First-principles data

PBEsol run on AgAl5 (space group P3m1), Al_{i}[0] center, 48-atom supercell, Al-rich conditions (remark: doubtful: the cell, or its vacuum, may be too small for this result) finished: formation energy E_f = 2.17 eV
r2SCAN+SOC run on La2Cu2O5 (space group Pbam), Be_{Cu} center, 1 out of 8 (remark: doubtful: it includes the strain energy of another functional's geometry) finished: substitutional energy = -3.22 eV
PBEsol run on W5Mo (space group C2/m) finished: volume per atom = 15.7 Å^3/atom
HSE06 run on c-boron monoarsenide, Cu substituting for B, 1 in 27 (remark: doubtful: it includes the strain energy of another functional's geometry) finished: substitutional energy = 2.83 eV
PBEsol run on (110) Mn3FeNi2 surface (space group P4/mmm), 8.1 Å thick film (remark: doubtful) finished: electronic DOS in a window of about ±0.2 eV centered on the Fermi energy = 0.815 states/eV per atom, degree of spin polarisation around EF = 7.69 %, largest local magnetic moment (spin contribution) = 3.695 μB
PBEsol run on In2AsSb (space group P1), neutral As vacancy (site 2 of 2), 32-atom cell (remark: doubtful) finished: total spin moment per cell = 0.312 μB, largest local magnetic moment (spin contribution) = 0.023 μB
HSE06 run on (100) Co3Ni surface (space group I4/mmm), 7.0 Å thick film (remark: doubtful) finished: E_vac − EF = 4.41 eV
PBEsol run on (11-20) BaGa surface (space group P6_3/mmc), 11.2 Å thick film finished: surface energy per unit area = 0.55 J m⁻²
r2SCAN run on fluorite-type AuIn2, Hf_{In} center, 3.12% Hf doping (remark: doubtful) finished: electronic DOS in a window of about ±0.4 eV centered on the Fermi energy = 0.292 states/eV per atom
r2SCAN run on Mo2CrPtN (space group P4/mmm), neutral N vacancy, 30-atom cell, from the pure elements (remark: doubtful) finished: formation energy E_f = 1.44 eV
PBEsol run on MnCo5Zn2 (space group I4/mmm) finished: incompressibility = 191 GPa
SevenNet-l3i5 (machine-learned potential) run on La2IrRu2Ni (space group C2/m) finished: volume per atom = 18.8 Å^3/atom
HSE06 run on Cs2VF4 (space group I4/mmm) (remark: not the ground state) finished: largest local magnetic moment (spin contribution) = 2.442 μB
optB86b-vdW run on Zr2Sb (space group I4/mmm) finished: electronic DOS in a window of about ±0.2 eV centered on the Fermi energy = 0.736 states/eV per atom
SOGGA run on Cr2Hf2C3 (space group R3m), Sc_{Hf} center (3-fold site), 12.5% Sc doping finished: electronic DOS in a window of about ±0.4 eV centered on the Fermi energy = 0.535 states/eV per atom, total spin moment per cell = 0.002 μB, largest local magnetic moment (spin contribution) = 0.006 μB
r2SCAN+D3(BJ)-ATM run on lutetium fluoride (LuF3) (space group Pm-3m), Lu_{i}[0] center, supercell size: 32 atoms finished: total spin moment per cell = 1 μB
r2SCAN run on AuNiBi (space group F-43m), neutral Bi vacancy, 24-atom cell finished: electronic DOS in a window of about ±0.4 eV centered on the Fermi energy = 0.624 states/eV per atom
TASK run on Mg2BrI3 (space group Pm), two-dimensional (2D) nanosheet, number of layers: 2 finished: me* = 0.42 m_0
PBEsol run on (11-20) Ti3InS6 surface (space group R-3), 8.7 Å thick film finished: surface energy per unit area = 0.49 J m⁻²
r2SCAN+rVV10 run on Tl2MnSnTe4 (space group I-42m) (remark: not the ground state) finished: largest local magnetic moment (spin contribution) = 4.518 μB
r2SCAN run on Cd5Zn2Se3Te4 (space group R3m), neutral Zn vacancy (next to 1 Se and 3 Te), 42-atom cell finished: mean radial displacement of the defect's first coordination shell (positive outward) = -0.085 Å, greatest distance moved by any host atom = 0.178 Å
r2SCAN run on Ni3InC (space group R-3m) finished: electronic DOS in a window of about ±0.4 eV centered on the Fermi energy = 0.477 states/eV per atom
HSE06 run on AuGaTe3 (space group P-1), (010) surface, 12.8 Å film finished: theoretical bandgap energy = 0.37 eV
PBEsol run on RbCN5O2 (space group P1), P_{N} center (site 4 of 5), 1 out of 20 (remark: doubtful: it relaxed to a cell whose proportions differ from the given one's by over 8%) finished: substitutional energy = -4.06 eV